Calculated properties

Formula & Symmetry & System & Method & Remark & Result & measured \\
\hline
In₃GaSe₃S & #8 & - & SevenNet-l3i5+D3(BJ) (machine-learned potential) & - & E_f -0.52 eV/atom & - \\
SnSiC₂(112̄0) slab & #186 & thickness t = 8.4 Å & PET-OMat-S (machine-learned potential) & - & surface energy σ 1.70 J/m2 & - \\
silver sulfide (Ag₂S) & #63 & (010) slab, thickness t = 3.5 Å & HSE06@PBE & - & electron affinity 3.34 eV & Ag2S (P21/c): electron affinity 3.66 eV \\
InAl₃P₂As₂ & #6 & Si_P (next to 3 Al and 1 In), at +2.4% equibiaxial strain parallel to the (001) plane ({0001} in the hexagonal setting), 1 of every 8 replaced & PBE & - & substitution energy 1.96 eV & - \\
NaScZn4N4 & P2/m & (100) surface, 5.8 Å film & PBEsol & - & ionization energy 3.77 eV & - \\
Ag₂Cu₃Se₄ & #215 & Li_Ag (site 1 of 2), substituted fraction x = 1/8 & PBEsol & - & DOS within ~0.4 eV of EF 0.629 states/eV per atom & - \\
Sc₃AlN₄ & #13 & - & PBEsol & - & average volume per atom 10.5 Å³ per atom & - \\
Nb₄CrN₅(001) slab & #139 & thickness t = 11.0 Å & vdW-DF-cx & not the ground state; doubtful: it includes the strain energy of another functional's geometry & surface energy σ 1.52 J/m2 & - \\